Simulation summary

## the aqueous cleavage of the Zr-O bond of Zr(OH)3-OZr(OH)3 (a cluster model of ZrO2) by HF, 4 further explicit waters, etchant at 1 mol/L, a path on which the metal first binds the new group
LC-ωPBE-D3(BJ)/SMD//B3LYP-D4 results
remark: this method missed its lab check; includes the metal's uptake of water; the metal may hold too few waters; forms with a further bridge, which can be much lower, were left out
G(INT3) − G(separated reactants) at 25 °C with the bond intact and a new non-water group bound to the metal: -83.7 kJ mol⁻¹
G_rel of the 4th TS (Zr–O bond-breaking step, 25 °C, separated reactants as reference): -81.9 kJ mol⁻¹
ΔG of the product complex vs. separated reactants (25 °C): -111.0 kJ mol⁻¹

## attack of HF2⁻(aq) that breaks the Sc–O bond of Sc(OH)2(H2O)-OSi(OH)3 (a cluster representing scandium silicate), 3 further explicit waters, etchant at 1 mol/L, a path on which the metal first binds the new group
ωB97M-V/SMD//B3LYP-D4 results
remark: this method missed its lab check; includes the metal's uptake of water; the metal may hold too few waters; forms with a further bridge, which can be much lower, were left out
G(INT3) − G(separated reactants) at 25 °C with the bond intact and a new non-water group bound to the metal: -93.2 kJ mol⁻¹
G_rel of the 4th TS (Sc–O bond-breaking step, 25 °C, separated reactants as reference): -70.0 kJ mol⁻¹
ΔG of the product complex vs. separated reactants (25 °C): -96.9 kJ mol⁻¹

## the aqueous cleavage of the Zr-O bond of Zr(OH)3-OSi(OH)3 (a cluster model of a silicate of Zr) by H2O2 (keeping its O-O bond), 3 further explicit waters, etchant at 1 mol/L, a path on which the metal first binds the new group
PBE0-D3(BJ)/SMD//B3LYP-D4 results
remark: this method missed its lab check; includes the metal's uptake of water; the metal may hold too few waters; forms with a further bridge, which can be much lower, were left out
G(INT3) − G(separated reactants) at 25 °C with the bond intact and a new non-water group bound to the metal: -47.1 kJ mol⁻¹
Gibbs free energy of the fourth transition state (2 H transfers) relative to the separated reactants at 25 °C: -11.5 kJ mol⁻¹
ΔG(INT4) vs. separated reactants, bond intact and a new non-water ligand on the metal, 25 °C: -14.4 kJ mol⁻¹
Gibbs energy change from the separated reactants to the fifth transition state (Zr–O bond rupture) at 25 °C: -0.6 kJ mol⁻¹
ΔG of the product complex vs. separated reactants (25 °C): -15.9 kJ mol⁻¹

## cleavage of the Si–O bond by HF in water for the Si(OH)F2-OSiH3 cluster model of SiO2, 1 further explicit water, etchant at 1 mol/L, associative path
ωB97M-V/C-PCM//B3LYP-D4 results
remark: this method missed its lab check
Int3 adduct free energy vs. free reactants (25 °C): 29.1 kJ mol⁻¹
ΔG of the product complex vs. separated reactants (25 °C): 25.1 kJ mol⁻¹